Computed values

Formula & Symmetry & System & Theory & Result \\
\hline
Zn3(HPO4)(SeO3)2·H2O & P-1, #2 & (011) facet, outermost layer ZnHSe, subsurface O & r2SCAN & change in distance of the outermost H atoms from the slab midplane on relaxation -0.84 angstrom; change in distance of the outermost Se atoms from the slab midplane on relaxation 0.20 angstrom; change in distance of the outermost Zn atoms from the slab midplane on relaxation -0.74 angstrom \\
CoZr0.5Al0.5 & Pm-3m, #221 & chemically disordered alloy & r2SCAN & mixing energy 52.3 meV per atom; alloy interaction parameter 0.418 eV per shared site; net spin magnetic moment per atom 0.29 μ_B/atom; ρ 7.02 g cm⁻³; relative volume of mixing ΔV_mix/V_Vegard 1.3 % \\
Ga2O9Pr4 & P21/c, #14 & native O interstitial (O_{i}), in the growth that favours it most & r2SCAN with HSE06 band edges & ΔH_f (E_F = E_VBM + E_g/2) 0.73 eV \\
ORuZr3 & Cmcm, #63 & (001) facet, outermost layer half a plane of O, subsurface Zr & r2SCAN & isotropic part of the surface stress tensor (positive for tension) -0.6 N/m \\
AgInSe2 & P3m1, #156 & (10-10) facet, outermost layer half a plane of InSe, subsurface AgSe & r2SCAN+rVV10 & electron work function 5.3 eV \\
Cu2Sn2Sr & C2/m, #12 & (40-1) facet, outermost layer Cu, subsurface SrSn2 & r2SCAN & change in distance of the outermost Cu atoms from the slab midplane on relaxation -0.30 angstrom \\
BaSrCu2 & P-3m1 & - & r2SCAN+rVV10 & ΔH_f 0.0 eV per atom \\
ErRh2Si2 & I4/mmm, #139 & (001) facet, outermost layer half a plane of Er, subsurface Si & r2SCAN & surface energy σ 1.8 J/m² \\